Ge replacing As in zinc blende aluminum arsenide (charge +1, 2 unpaired electrons, no free-carrier scattering) was studied in HSE06 (partly with r2SCAN force constants) + T-matrix and Boltzmann transport (remark: the same calculation in r2SCAN missed its lab check on dopants that give free carriers; the defect's scattering is probably a little low; leaves out scattering by the defect's spin or reorientation; rough, as its electronic state depends on the k-points), where its lattice thermal conductivity at 300 K (1e17 defects/cm³) equals 99.6 W/(m K), its lattice thermal conductivity at 300 K (1e18 defects/cm³) equals 95.7 W/(m K), its lattice thermal conductivity at 300 K (1e19 defects/cm³) equals 72.7 W/(m K), its lattice thermal conductivity at 300 K (1e20 defects/cm³) equals 31.7 W/(m K) and its lattice thermal conductivity at 300 K (1e21 defects/cm³) equals 10.7 W/(m K).
C on Se's site in zinc-blende ZnSe (space group F-43m) (charge -2, no free-carrier scattering) was studied in HSE06 (partly with r2SCAN force constants) + T-matrix and Boltzmann transport (remark: the same calculation in r2SCAN missed its lab check on dopants that give free carriers; the defect's scattering is probably a little low), where its lattice thermal conductivity at 300 K (1e17 defects/cm³) equals 17.5 W/(m K), its lattice thermal conductivity at 300 K (1e18 defects/cm³) equals 17.4 W/(m K), its lattice thermal conductivity at 300 K (1e19 defects/cm³) equals 16.7 W/(m K), its lattice thermal conductivity at 300 K (1e20 defects/cm³) equals 13.2 W/(m K) and its lattice thermal conductivity at 300 K (1e21 defects/cm³) equals 6.98 W/(m K).
Na replacing C in 3C-silicon carbide (charge +2, 1 unpaired electron, Na relaxed off the site, no free-carrier scattering, 1e20 defects/cm³) was studied in r2SCAN + T-matrix and Boltzmann transport (remark: this method missed its lab check on dopants that give free carriers; the defect's scattering is probably a little low; leaves out scattering by the defect's spin or reorientation; rough, as an atom is too loosely held to be harmonic), where its lattice thermal conductivity at 300 K (with only the defect's force-constant change) equals 193 W/(m K).
Within HSE06 (partly with r2SCAN force constants) + T-matrix and Boltzmann transport, Mo on Ga's site in beta-Ga2O3 (space group C2/m) (tetrahedral Ga site, charge +1, 2 unpaired electrons, no free-carrier scattering, 1e20 defects/cm³, averaged over directions) (remark: the same calculation in r2SCAN missed its lab check on dopants that give free carriers; the defect's scattering is probably a little low; leaves out scattering by the defect's spin or reorientation) is found to have a lattice thermal conductivity at 300 K (with only the defect's force-constant change) of 12.1 W/(m K).
B replacing Zn in sphalerite zinc telluride (charge +1, no free-carrier scattering) was studied in PBEsol (partly with r2SCAN force constants) + T-matrix and Boltzmann transport (remark: the same calculation in r2SCAN missed its lab check on dopants that give free carriers; the defect's scattering is probably a little low), where its lattice thermal conductivity at 300 K (1e17 defects/cm³) equals 21.6 W/(m K), its lattice thermal conductivity at 300 K (1e18 defects/cm³) equals 21.5 W/(m K), its lattice thermal conductivity at 300 K (1e19 defects/cm³) equals 20.9 W/(m K), its lattice thermal conductivity at 300 K (1e20 defects/cm³) equals 16.7 W/(m K) and its lattice thermal conductivity at 300 K (1e21 defects/cm³) equals 7.46 W/(m K).
Within HSE06 (partly with r2SCAN force constants) + T-matrix and Boltzmann transport, Mg on Zn's site in ZnInGaO4 (space group R3m) (ordered model, neutral, 1e20 defects/cm³) (remark: the same calculation in r2SCAN missed its lab check; the real, disordered material conducts heat much less well) is found to have a lattice thermal conductivity at 300 K (along c) of 17.3 W/(m K).
Within r2SCAN + T-matrix and Boltzmann transport, an interstitial H atom in zinc blende gallium antimonide (charge +1, no free-carrier scattering, 1e20 defects/cm³) (remark: this method missed its lab check on dopants that give free carriers; the defect's scattering is probably a little low; rough, as an atom is too loosely held to be harmonic) is found to have a lattice thermal conductivity at 300 K (free paths limited by boundaries to 20 nm) of 3.99 W/(m K), a lattice thermal conductivity at 300 K (free paths limited by boundaries to 100 nm) of 8.54 W/(m K) and a lattice thermal conductivity at 300 K (free paths limited by boundaries to 1000 nm) of 16.9 W/(m K).
Within PBEsol (partly with r2SCAN force constants) + T-matrix and Boltzmann transport, a substitutional K dopant in diamond cubic silicon (space group Fd-3m, No. 227) (neutral, 1 unpaired electron, K relaxed off the site) (remark: the same calculation in r2SCAN missed its lab check; leaves out scattering by the defect's spin or reorientation; rough, as it's largely extrapolated to long waves; from a small supercell, whose images affect the defect strongly; rough, as an atom is too loosely held to be harmonic; rough, as it relaxed to another structure than r2SCAN's; that move may be an artifact of one k-point; sensitive to a small gap between the defect's levels) is found to have a lattice thermal conductivity at 300 K (1e21 defects/cm³) of 12.0 W/(m K).
An interstitial Zn atom in zinc blende gallium arsenide (space group F-43m, No. 216) (charge +1, 1 unpaired electron, no free-carrier scattering) was studied in HSE06 (partly with r2SCAN force constants) + T-matrix and Boltzmann transport (remark: the same calculation in r2SCAN missed its lab check on dopants that give free carriers; the defect's scattering is probably a little low; leaves out scattering by the defect's spin or reorientation; from a small supercell, whose images affect the defect strongly), where its lattice thermal conductivity at 300 K (1e17 defects/cm³) equals 46.1 W/(m K), its lattice thermal conductivity at 300 K (1e18 defects/cm³) equals 45.6 W/(m K), its lattice thermal conductivity at 300 K (1e19 defects/cm³) equals 41.7 W/(m K), its lattice thermal conductivity at 300 K (1e20 defects/cm³) equals 27.3 W/(m K) and its lattice thermal conductivity at 300 K (1e21 defects/cm³) equals 11.7 W/(m K).
Within r2SCAN + T-matrix and Boltzmann transport, Au replacing Zn in wurtzite zinc oxide (charge +1, Au relaxed off the site, no free-carrier scattering, 1e20 defects/cm³, averaged over directions) (remark: this method missed its lab check on dopants that give free carriers; sensitive to a small gap between the defect's levels) is found to have a lattice thermal conductivity at 300 K (with only the defect's mass change) of 30.5 W/(m K).
Ga replacing Be in wurtzite beryllium oxide (charge -1, no free-carrier scattering, 1e20 defects/cm³) was studied in PBEsol (partly with r2SCAN force constants) + T-matrix and Boltzmann transport (remark: the same calculation in r2SCAN missed its lab check on dopants that give free carriers; the defect's scattering is probably a little low), where its lattice thermal conductivity at 300 K (perpendicular to c) equals 112 W/(m K) and its lattice thermal conductivity at 300 K (along c) equals 123 W/(m K).
Within HSE06 (partly with r2SCAN force constants) + T-matrix and Boltzmann transport, Cl replacing P in zinc blende gallium phosphide (space group F-43m, No. 216) (neutral, Cl relaxed off the site) (remark: the same calculation in r2SCAN missed its lab check; rough, as an atom is too loosely held to be harmonic) is found to have a lattice thermal conductivity at 300 K (1e17 defects/cm³) of 111 W/(m K), a lattice thermal conductivity at 300 K (1e18 defects/cm³) of 95.5 W/(m K), a lattice thermal conductivity at 300 K (1e19 defects/cm³) of 56.9 W/(m K) and a lattice thermal conductivity at 300 K (1e20 defects/cm³) of 23.9 W/(m K).